Computed values

Compound & Symmetry & Functional & Remark & Alloy formation enthalpy from the I$\bar{4}$ parent compounds In$_{4}$AlSb$_{5}$ and In$_{4}$AlBi$_{5}$ [meV/atom] \\
\hline
Bi$_{2}$AlIn$_{4}$Sb$_{3}$ & P1, no. 1 & DFT-LDA & doubtful: it includes the strain energy of another functional's geometry & 1.586 \\